Computed values

formula  system  functional  internuclear distance R(H–H) of the bond created by the reaction [Å]  H–H Mayer bond order (bond formed in the reaction)
reactant complex of the gas-phase protolysis MoHCp(CO)3 + HCOOH → Mo(HCOO)Cp(CO)3 + H2  S = 0  ωB97X-D3(BJ)  1.79  0.05